Compound, Symmetry, System, Method, Remark, Result
LuCuOS, Cmme, -, SevenNet-0 (machine-learned potential), -, lowest Γ-point phonon frequency excluding acoustic modes (imaginary reported as negative) 26.43 cm-1
Ba4AsTe2I, I4/mmm, -, WC, doubtful: it includes the strain energy of another functional's geometry, enthalpy of formation -1.66 eV per atom
Cd3HgS2Te2, R3m, -, PET-OMAD-S (machine-learned potential), without LO-TO splitting, ω_max(Γ) 271 cm-1
AlBiO3, C2/m, biaxially strained by -1% in the (001) plane, DFT (r2SCAN), -, E_strain 1.225 meV per atom; avg. in-plane stress (+ = tension) -1.583 GPa